Calculated properties

1. gaseous GaH3(C2H4), name: (ethylene)trihydridogallium: ωB97X-D3(BJ) center-to-ligand Ga-H separation 1.570 Å, center-to-ligand Ga-C separation 2.607 Å, smallest C2H4-Ga-H angle 95 degrees, largest C2H4-Ga-H angle 96 degrees, minimum bond angle θ(H–Ga–H) 118 °, ∠(H–Ga–H)_max 119 °
2. gaseous GaH2Cl, name: chlorodihydridogallium: ωB97X-D3(BJ) center-to-ligand Ga-H separation 1.552 Å, internuclear separation R(Ga–Cl) 2.145 Å, Cl–Ga–H angle 115 °, bond angle ∠(H–Ga–H) 129 °
3. gaseous GaH2(OiPr)⁺, doublet, cation of: dihydrido(isopropoxo)gallium: ωB97X-D3(BJ) center-to-ligand Ga-H separation 1.534 Å, internuclear separation R(Ga–O) 1.963 Å, bond angle ∠(H–Ga–H) 148 °, H–Ga–O angle 106 °
4. gaseous GaH2(nPr): PBE0-D3(BJ) Ga-H bond distance, center to ligand 1.560 Å, Ga-C bond distance, center to ligand 1.964 Å, intrinsic atomic orbital charge on the central Ga 0.59 e, net atomic charge of the central gallium atom by Bader partitioning 1.21 e